Calculated properties

crystal  symmetry  case  functional  remark  result
niobium arsenide  I4_1md, no. 109  suspended (001)-oriented film, 2.95 nm in thickness,, thickness: 20 atomic layers, termination: asymmetric (Nb on top), top-side adsorbate: ordered H at 8.3 atoms/nm², temperature: 300 K, transport axis: in-plane <100> with the higher conductance  RPBE on rescaled r²SCAN geometries  not checked against measurements; functionals differ widely on its moments  G_ball/W (ΔE_F = -0.2 eV) 13.3 G₀/nm; G_ball/W (ΔE_F = -0.1 eV) 12.8 G₀/nm; G_ball/W (ΔE_F = +0.1 eV) 5.88 G₀/nm; G_ball/W (ΔE_F = +0.2 eV) 5.01 G₀/nm
zirconium disilicide  Cmcm, no. 63  suspended (010)-oriented film, 2.48 nm in thickness,, 16 atomic planes, Si termination top and bottom, bulk-truncated d_12(Si–Zr) = 2.14 Å, 300 K, I ∥ [001]  PBEsol on rescaled r²SCAN geometries  not checked against measurements  ballistic conductance per unit width G/W 13.5 G₀/nm; ballistic conductance per unit cross-sectional area 0.427 ×10¹⁵ S/m²; ballistic conductance per area normalized to the bulk value 1.13; ratio of electrical conductivity to that of the bulk for a common constant relaxation time 0.971
iridium monosilicide  Pnma, no. 62  suspended (101)-oriented film, 0.83 nm in thickness,, 12 atomic planes, Ir termination top and bottom, bulk-truncated d_12(Ir–Si) = 0.21 Å, 300 K, I ∥ [010]  RPBE on rescaled r²SCAN geometries  not checked against measurements; functionals differ widely on its moments  G_ball/W (ΔE_F = -0.2 eV) 6.11 G₀/nm; G_ball/W (ΔE_F = -0.1 eV) 7.21 G₀/nm; G_ball/W (ΔE_F = +0.1 eV) 7.79 G₀/nm; G_ball/W (ΔE_F = +0.2 eV) 7.77 G₀/nm
tantalum arsenide  I4_1md, no. 109  suspended (001)-oriented film, 0.59 nm in thickness,, thickness: 4 atomic layers, termination: asymmetric (Ta on top), top-side adsorbate: ordered N at 8.4 atoms/nm², temperature: 300 K, transport axis: in-plane <100> with the higher conductance  RPBE on rescaled r²SCAN geometries  not checked against measurements  ballistic conductance per unit width G/W 6.33 G₀/nm; ballistic conductance per unit cross-sectional area 0.829 ×10¹⁵ S/m²; ballistic conductance per area normalized to the bulk value 20.5; ratio of electrical conductivity to that of the bulk for a common constant relaxation time 14.9; ballistic conductance ratio G/G_clean (same crystallographic direction) 1.89
Cu2Al3  P-3m1  free-standing 0.78 nm thick (10-10) film, 7 atomic layers, both faces Al-terminated, 300 K, current along [1-210]  PBEsol on rescaled r²SCAN geometries  not checked against measurements  ballistic conductance per unit width G/W 9.37 G₀/nm; ballistic conductance per unit cross-sectional area 0.930 ×10¹⁵ S/m²; ballistic conductance per area normalized to the bulk value 1.60; ratio of electrical conductivity to that of the bulk for a common constant relaxation time 1.47
Pd-Al compound Pd2Al3  P-3m1, no. 164  suspended (10-10)-oriented film, 0.44 nm in thickness,, 4 atomic layers, Al-terminated on both sides, T = 300 K, transport along [0001]  PBEsol + non-self-consistent spin-orbit coupling on rescaled r²SCAN geometries  not checked against measurements; very sensitive to the Fermi level  ballistic conductance per unit width G/W 1.21 G₀/nm; ballistic conductance per unit cross-sectional area 0.214 ×10¹⁵ S/m²; ballistic conductance per area normalized to the bulk value 0.477; ratio of electrical conductivity to that of the bulk for a common constant relaxation time 0.233
copper dialuminide  I4/mcm, no. 140  suspended (110)-oriented film, 0.57 nm in thickness,, [001] transport at 300 K, 5-atomic-layer slab with two Al-terminated surfaces, each cleaved 1.35 Å above the underlying Al layer, top side carrying an ordered F adlayer of 4.9 × 10¹⁴ atoms/cm²  r2SCAN  not checked against measurements  G_ball/W (ΔE_F = +0.2 eV) 3.28 G₀/nm
Al-Ir compound Al3Ir  P6_3/mmc, no. 194  suspended (10-10)-oriented film, 0.83 nm in thickness,, 7 atomic layers, Al-terminated on both sides, T = 300 K, transport along [1-210]  PBEsol on rescaled r²SCAN geometries  not checked against measurements  ballistic conductance per unit width G/W 3.84 G₀/nm; ballistic conductance per unit cross-sectional area 0.358 ×10¹⁵ S/m²; ballistic conductance per area normalized to the bulk value 1.33; ratio of electrical conductivity to that of the bulk for a common constant relaxation time 1.53
tantalum carbide  Fm-3m, no. 225  suspended (100)-oriented film, 1.12 nm in thickness,, 5-atomic-layer film with current flowing along [011] at 300 K  PBEsol + non-self-consistent spin-orbit coupling on rescaled r²SCAN geometries  not checked against measurements  G_ball/W (ΔE_F = -0.2 eV) 13.4 G₀/nm; G_ball/W (ΔE_F = -0.1 eV) 14.0 G₀/nm; G_ball/W (ΔE_F = +0.1 eV) 14.6 G₀/nm; G_ball/W (ΔE_F = +0.2 eV) 14.8 G₀/nm
TaP  I41md  free-standing 0.57 nm thick (001) film, 4 atomic layers, unlike faces with the top one Ta-terminated, with 9 N atoms/nm² adsorbed in an ordered layer on the top face, 300 K, current along the less conductive in-plane <100> axis  PBEsol on rescaled r²SCAN geometries  not checked against measurements  ballistic conductance per unit width G/W 5.15 G₀/nm; ballistic conductance per unit cross-sectional area 0.704 ×10¹⁵ S/m²; ballistic conductance per area normalized to the bulk value 13.8; ratio of electrical conductivity to that of the bulk for a common constant relaxation time 8.18
nickel monosilicide  Pnma, no. 62  suspended (100)-oriented film, 1.28 nm in thickness,, 20-atomic-layer slab, both surfaces Si-terminated, unrelaxed spacing of 0.87 Å to the subsurface Ni layer, ordered H adlayer (5.4 atoms/nm²) on the top surface, T = 300 K, transport along [001]  RPBE on rescaled r²SCAN geometries  not checked against measurements  G_ball/W (ΔE_F = -0.2 eV) 4.98 G₀/nm; G_ball/W (ΔE_F = -0.1 eV) 5.04 G₀/nm; G_ball/W (ΔE_F = +0.1 eV) 5.07 G₀/nm; G_ball/W (ΔE_F = +0.2 eV) 6.31 G₀/nm
Os  P63/mmc  free-standing 3.01 nm thick (11-20) film, 22 atomic layers, 300 K, current along [0001]  r2SCAN  not checked against measurements; magnetic here, unlike the bulk, perhaps spuriously; functionals differ widely on its moments  ballistic conductance per unit width G/W 37.0 G₀/nm; ballistic conductance per unit cross-sectional area 0.952 ×10¹⁵ S/m²; ballistic conductance per area normalized to the bulk value 0.662; ratio of electrical conductivity to that of the bulk for a common constant relaxation time 0.448; ratio of majority-spin to total ballistic conductance 53 %
platinum dialuminide  Fm-3m, no. 225  suspended (110)-oriented film, 1.88 nm in thickness,, 9-atomic-layer film with current flowing along [1-10] at 300 K  PBEsol + non-self-consistent spin-orbit coupling on rescaled r²SCAN geometries  not checked against measurements  ballistic conductance per unit width G/W 14.7 G₀/nm; ballistic conductance per unit cross-sectional area 0.607 ×10¹⁵ S/m²; ballistic conductance per area normalized to the bulk value 0.709; ratio of electrical conductivity to that of the bulk for a common constant relaxation time 0.501
ditungsten nitride  I4_1/amd, no. 141  suspended (001)-oriented film, 1.18 nm in thickness,, 18-layer slab, W termination on both surfaces, cleavage plane 0.14 Å above the next N plane, 300 K, transport along the higher-conductance in-plane ⟨100⟩ direction  RPBE on rescaled r²SCAN geometries  not checked against measurements  G_ball/W (ΔE_F = -0.2 eV) 11.0 G₀/nm; G_ball/W (ΔE_F = -0.1 eV) 12.6 G₀/nm; G_ball/W (ΔE_F = +0.1 eV) 12.1 G₀/nm; G_ball/W (ΔE_F = +0.2 eV) 11.7 G₀/nm
tungsten carbide  P-6m2, no. 187  suspended (10-10)-oriented film, 3.03 nm in thickness,, asymmetric slab of 24 atomic layers, C-terminated top surface, T = 300 K, transport along [0001]  RPBE on rescaled r²SCAN geometries  not checked against measurements; functionals differ widely on its moments  ballistic conductance per unit width G/W 15.1 G₀/nm; ballistic conductance per unit cross-sectional area 0.384 ×10¹⁵ S/m²; ballistic conductance per area normalized to the bulk value 1.68; ratio of electrical conductivity to that of the bulk for a common constant relaxation time 1.39; fraction of the ballistic conductance carried by the more conductive spin channel 50 %
cobalt  P6_3/mmc, no. 194  suspended (0001)-oriented film, 1.19 nm in thickness,, 6-atomic-layer slab, ordered O adsorption on the top side at a coverage of 9.6 × 10¹⁴ atoms/cm², conduction along [11-20] at 300 K  RPBE on rescaled PBEsol geometries  not checked against measurements  G_ball/W (ΔE_F = -0.2 eV) 12.6 G₀/nm; G_ball/W (ΔE_F = -0.1 eV) 12.2 G₀/nm; G_ball/W (ΔE_F = +0.1 eV) 12.7 G₀/nm; G_ball/W (ΔE_F = +0.2 eV) 13.5 G₀/nm
MoSi2  I4/mmm  free-standing 1.19 nm thick (101) film, 12 atomic layers, both faces Si-terminated and cut 0.99 Å above the next Mo layer, with 7.4 H atoms/nm² adsorbed in an ordered layer on the top face, 300 K, current along [1-1-1]  RPBE on rescaled r²SCAN geometries  not checked against measurements  G_ball/W (ΔE_F = -0.2 eV) 4.11 G₀/nm; G_ball/W (ΔE_F = -0.1 eV) 4.28 G₀/nm; G_ball/W (ΔE_F = +0.1 eV) 4.17 G₀/nm; G_ball/W (ΔE_F = +0.2 eV) 4.02 G₀/nm
titanium  P6_3/mmc, no. 194  suspended (10-11)-oriented film, 1.78 nm in thickness,, 16-atomic-layer slab, Ti termination on both sides, each cut 0.37 Å above the adjacent layer, 300 K, current ∥ [11-2-3]  PBEsol on rescaled r²SCAN geometries  not checked against measurements; functionals differ widely on its moments  ballistic conductance per unit width G/W 9.37 G₀/nm; ballistic conductance per unit cross-sectional area 0.412 ×10¹⁵ S/m²; ballistic conductance per area normalized to the bulk value 0.577; ratio of electrical conductivity to that of the bulk for a common constant relaxation time 0.288; ratio of majority-spin to total ballistic conductance 47 %
palladium monosilicide  Pnma, no. 62  suspended (100)-oriented film, 1.68 nm in thickness,, 24 atomic planes, Si termination top and bottom, bulk-truncated d_12(Si–Pd) = 0.97 Å, 300 K, I ∥ [010]  PBEsol + non-self-consistent spin-orbit coupling on rescaled r²SCAN geometries  not checked against measurements  ballistic conductance per unit width G/W 8.72 G₀/nm; ballistic conductance per unit cross-sectional area 0.405 ×10¹⁵ S/m²; ballistic conductance per area normalized to the bulk value 0.823; ratio of electrical conductivity to that of the bulk for a common constant relaxation time 0.507
rhodium  Fm-3m, no. 225  suspended (111)-oriented film, 3.95 nm in thickness,, 18-atomic-layer film with current flowing along [1-21] at 300 K  PBEsol on rescaled r²SCAN geometries  not checked against measurements; functionals differ widely on its moments  G_ball/W (ΔE_F = -0.2 eV) 95.4 G₀/nm; G_ball/W (ΔE_F = -0.1 eV) 92.8 G₀/nm; G_ball/W (ΔE_F = +0.1 eV) 93.2 G₀/nm; G_ball/W (ΔE_F = +0.2 eV) 93.2 G₀/nm
cobalt monosilicide  P2_13, no. 198  suspended (110)-oriented film, 1.86 nm in thickness,, 36 layers of atoms, both sides ending in Si and cut 0.58 Å out from the next Co/Si plane, temperature 300 K, conduction along [1-10]  r2SCAN  not checked against measurements; magnetic here, unlike the bulk, perhaps spuriously; functionals differ widely on its moments  G_ball/W (ΔE_F = -0.2 eV) 5.68 G₀/nm; G_ball/W (ΔE_F = -0.1 eV) 3.69 G₀/nm; G_ball/W (ΔE_F = +0.1 eV) 3.38 G₀/nm; G_ball/W (ΔE_F = +0.2 eV) 4.12 G₀/nm
TiAl  P4/mmm  free-standing 1.85 nm thick (111) film, indices of the four-atom cell, 8 atomic layers, 300 K, current along [11-2]  r2SCAN  not checked against measurements; a lower magnetic state may have been missed; magnetic here, unlike the bulk, perhaps spuriously; functionals differ widely on its moments  G_ball/W (ΔE_F = -0.2 eV) 11.0 G₀/nm; G_ball/W (ΔE_F = -0.1 eV) 11.2 G₀/nm; G_ball/W (ΔE_F = +0.1 eV) 11.0 G₀/nm; G_ball/W (ΔE_F = +0.2 eV) 11.3 G₀/nm
PtAl  P213  free-standing 1.22 nm thick (100) film, 10 atomic layers, both faces Al/Pt-terminated and cut 0.92 Å above the next Al/Pt layer, with 4.2 N atoms/nm² adsorbed in an ordered layer on the top face, 300 K, current along the more conductive in-plane <100> axis  RPBE on rescaled r²SCAN geometries  not checked against measurements  G_ball/W (ΔE_F = -0.2 eV) 4.07 G₀/nm; G_ball/W (ΔE_F = -0.1 eV) 3.59 G₀/nm; G_ball/W (ΔE_F = +0.1 eV) 4.54 G₀/nm; G_ball/W (ΔE_F = +0.2 eV) 5.27 G₀/nm
Os-Al compound OsAl  Pm-3m, no. 221  suspended (110)-oriented film, 1.91 nm in thickness,, 9-atomic-layer film with current flowing along [1-10] at 300 K  RPBE on rescaled r²SCAN geometries  not checked against measurements  ballistic conductance per unit width G/W 22.9 G₀/nm; ballistic conductance per unit cross-sectional area 0.919 ×10¹⁵ S/m²; ballistic conductance per area normalized to the bulk value 0.690; ratio of electrical conductivity to that of the bulk for a common constant relaxation time 0.513
molybdenum  Im-3m, no. 229  suspended (111)-oriented film, 0.46 nm in thickness,, 5-atomic-layer film with current flowing along [1-21] at 300 K  RPBE on rescaled r²SCAN geometries  not checked against measurements; very sensitive to the Fermi level  G_ball/W (ΔE_F = +0.1 eV) 1.05 G₀/nm
Al3Zr  I4/mmm  free-standing 0.42 nm thick (110) film, D023 structure, 3 atomic layers, both faces Al-terminated, 300 K, current along [1-10]  r2SCAN  not checked against measurements; partly reconstructed from the ideal cut  G_ball/W (ΔE_F = -0.2 eV) 4.11 G₀/nm; G_ball/W (ΔE_F = -0.1 eV) 3.54 G₀/nm; G_ball/W (ΔE_F = +0.1 eV) 2.50 G₀/nm; G_ball/W (ΔE_F = +0.2 eV) 2.77 G₀/nm
Os-Al compound Os2Al3  I4/mmm, no. 139  suspended (001)-oriented film, 2.12 nm in thickness,, 15 atomic planes, Al termination top and bottom, bulk-truncated d_12(Al–Os) = 1.26 Å, 300 K, I ∥ [010]  RPBE on rescaled r²SCAN geometries  not checked against measurements  ballistic conductance per unit width G/W 14.3 G₀/nm; ballistic conductance per unit cross-sectional area 0.514 ×10¹⁵ S/m²; ballistic conductance per area normalized to the bulk value 0.957; ratio of electrical conductivity to that of the bulk for a common constant relaxation time 1.04
OsSi  Pm-3m  free-standing 0.83 nm thick (110) film, 4 atomic layers, 300 K, current along [001]  PBEsol on rescaled r²SCAN geometries  not checked against measurements  ballistic conductance per unit width G/W 8.22 G₀/nm; ballistic conductance per unit cross-sectional area 0.767 ×10¹⁵ S/m²; ballistic conductance per area normalized to the bulk value 1.72; ratio of electrical conductivity to that of the bulk for a common constant relaxation time 1.01
TaN  Fm-3m  free-standing 2.2 nm thick (100) film, 10 atomic layers, 300 K, current along [001]  r2SCAN  not checked against measurements  ballistic conductance per unit width G/W 25.5 G₀/nm; ballistic conductance per unit cross-sectional area 0.898 ×10¹⁵ S/m²; ballistic conductance per area normalized to the bulk value 0.604; ratio of electrical conductivity to that of the bulk for a common constant relaxation time 0.444
niobium phosphide  I4_1md, no. 109  suspended (100)-oriented film, 0.67 nm in thickness,, 4-atomic-layer slab, ordered F adsorption on the top side at a coverage of 2.6 × 10¹⁴ atoms/cm², conduction along [010] at 300 K  PBEsol + non-self-consistent spin-orbit coupling on rescaled r²SCAN geometries  not checked against measurements  G_ball/W (ΔE_F = -0.2 eV) 3.83 G₀/nm; G_ball/W (ΔE_F = -0.1 eV) 3.29 G₀/nm; G_ball/W (ΔE_F = +0.1 eV) 3.71 G₀/nm; G_ball/W (ΔE_F = +0.2 eV) 3.06 G₀/nm
copper  Fm-3m, no. 225  suspended (111)-oriented film, 1.24 nm in thickness,, 6-atomic-layer slab, ordered Cl adsorption on the top side at a coverage of 9 × 10¹⁴ atoms/cm², conduction along [1-21] at 300 K  PBEsol on rescaled r²SCAN geometries  not checked against measurements; the adsorbed atoms are so close that they probably repel and overlap  ballistic conductance per unit width G/W 17.6 G₀/nm; ballistic conductance per unit cross-sectional area 1.11 ×10¹⁵ S/m²; ballistic conductance per area normalized to the bulk value 0.972; ratio of electrical conductivity to that of the bulk for a common constant relaxation time 0.837; ballistic conductance ratio G/G_clean (same crystallographic direction) 0.972
WSi2  I4/mmm  free-standing 1.14 nm thick (110) film, 5 atomic layers, with 5.6 N atoms/nm² adsorbed in an ordered layer on the top face, 300 K, current along [1-10]  PBEsol on rescaled r²SCAN geometries  not checked against measurements  G_ball/W (ΔE_F = -0.2 eV) 6.21 G₀/nm; G_ball/W (ΔE_F = -0.1 eV) 6.27 G₀/nm; G_ball/W (ΔE_F = +0.1 eV) 6.64 G₀/nm; G_ball/W (ΔE_F = +0.2 eV) 5.63 G₀/nm